DFT results

compound	symmetry	system	method	remark	energy of substitution [eV]
Co3NiFe8	Pm-3m, cubic	germanium-on-iron substitution, 1/16 substitution	DFT-PBEsol	-	-1.51
Ti2Pt2SiGe	P-4m2, tetragonal	cobalt-on-platinum substitution, 1/8 substitution	r2SCAN+rVV10	doubtful: it includes the strain energy of another functional's geometry	1.46
PdCoIr2Si8	Cmmm	Fe substituting for Ir, 1 in 4	DFT (LDA)	-	0.37
rock-salt AgCl	-	selenium-on-chlorine substitution, 1/16 substitution	PET-MAD-S 1.6+D3(BJ) (machine-learned potential)	doubtful	1.06
MoFe2B4	Immm	Nb substituting for Mo, 1 in 5	MACE-MPA-0 (machine-learned potential)	-	-0.75
orthorhombic LaScO3	Pnma, orthorhombic	bismuth-on-lanthanum substitution, 1/8 substitution	DFT-PBEsol	-	5.97
IrRhAl4	I4/mmm, tetragonal	lithium-on-rhodium substitution, 1/4 substitution	MACE-MPA-0 (machine-learned potential)	-	2.40
Na3SbO4	P-43n, cubic	germanium-on-antimony substitution, 1/4 substitution	PET-OMat-S (machine-learned potential)	-	0.61
ScSnSe2I	I-4m2, tetragonal	aluminum-on-tin substitution, 1/5 substitution	vdW-DF-cx	doubtful: it includes the strain energy of another functional's geometry	-0.29
LaYNb2O8	C2	Sn substituting for Nb (site 2 of 2), 1 in 4	DFT-PBEsol	-	6.38
TiHfCN	R3m	P substituting for C, 1 in 7	PET-MAD-S 1.6 (machine-learned potential)	-	1.34
InGa4AlP6	P3m1, trigonal	titanium-on-gallium substitution (site 1 of 4), 1/12 substitution	MACE-MPA-0 (machine-learned potential)	-	0.24
Ta2W2Se7Te	P1, triclinic	chlorine-on-selenium substitution (site 6 of 7), 1/14 substitution	DFT (LDA)	doubtful: it includes the strain energy of another functional's geometry	-0.83
ZrAl3	C2/m, monoclinic	tungsten-on-zirconium substitution, 1/8 substitution	DFT-PBEsol	-	2.17
HfZrTi2O8	Pmm2, orthorhombic	nitrogen-on-oxygen substitution (site 4 of 8), 1/16 substitution	DFT-r2SCAN	doubtful: it includes the strain energy of another functional's geometry	5.69
Ba2RuTaO6	Fm-3m, cubic	germanium-on-tantalum substitution, 1/4 substitution	revTPSS	doubtful: it includes the strain energy of another functional's geometry	5.27
In4Sn3Pb	I-42m, tetragonal	aluminum-on-lead substitution, 1/4 substitution	r2SCAN+rVV10	doubtful: it includes the strain energy of another functional's geometry	0.49
HfZrO4	P-4m2, tetragonal	bismuth-on-zirconium substitution, 1/4 substitution	DFT-PBE	-	8.09
BaSrSi4	P2/m	La substituting for Ba, 1 in 4	PET-OMAD-S (machine-learned potential)	-	-0.34
InGaAl2N4	Pm, monoclinic	magnesium-on-aluminum substitution (site 2 of 2), 1/8 substitution	DFT-PBE	-	2.46
ScAl5N6	C2/m, monoclinic	sulfur-on-nitrogen substitution (site 2 of 2), 1/18 substitution	DFT-r2SCAN	-	5.36
Cd8Se5Te3	Cm	S substituting for Se (site 1 of 5), 1 in 10	DFT-PBEsol	-	-0.06
epsilon-InSe	P-6m2, hexagonal	silicon-on-indium substitution (site 2 of 2), 1/16 substitution	PBE+D3(BJ)	-	1.50
1H-CaAlSi	P-6m2	Sn substituting for Si, 1 in 8	DFT-PBEsol	doubtful: it includes the strain energy of another functional's geometry	0.27
Hf2Se3Te	P3m1, trigonal	antimony-on-selenium substitution (site 2 of 3), 1/12 substitution	vdW-DF2	doubtful: it includes the strain energy of another functional's geometry	2.80
SrAl2Si2	P-3m1, trigonal	gallium-on-aluminum substitution, 1/12 substitution	DFT-r2SCAN	-	0.25
Li	P-3m1	Ga substituting for Li, 1 in 72	DFT-PBEsol	-	-0.72
C14 YOs2	P6_3/mmc, hexagonal	hafnium-on-yttrium substitution, 1/12 substitution	DFT-PBEsol	-	-0.14
TaNbN	P31m, trigonal	carbon-on-nitrogen substitution (site 1 of 2), 1/9 substitution	DFT-PBEsol	-	1.24
Sn6Ge3Si5	P1, triclinic	magnesium-on-tin substitution (site 5 of 6), 1/12 substitution	DFT (LDA)	doubtful: it includes the strain energy of another functional's geometry	0.67
Bi4Sb2Te9	P-1	Sn substituting for Sb, 1 in 4	DFT-PBE	doubtful: it includes the strain energy of another functional's geometry	-0.06
WTaO4	P-421m	F substituting for O (next to 2 Ta and 1 W), 1 in 16	DFT-r2SCAN	-	0.21